First-principles data

formula, space group, case, method, result, lab value
tetragonal MnNbO4(100) slab, "I-4m2, no. 119", 3.9 Å thick film, GGA-PBEsol, electron affinity 5.4 eV, -
tetragonal NiAu4Cu5(110) slab, "P4/mmm, no. 123", 6.2 Å thick film, GGA-PBEsol, work function 5.1 eV, -
orthorhombic Ti7WCu8, "Amm2, no. 38", "neutral titanium-site vacancy (site 2 of 5), 32-atom host supercell", r2SCAN meta-GGA, density of states within about 0.4 eV of the Fermi level 0.729 states/eV per atom, -
rhombohedral BaCeO3, R-3c, -, HSE06 hybrid DFT, computed band gap 4.1 eV, "BaCeO3 (perovskite, Pnma): band gap = 3.2 eV"